{"compound": "CoPdAu", "space_group": "P4/nmm", "method": "DFT (r2SCAN)", "calculated Eg (with SOC) [eV]": 0.00}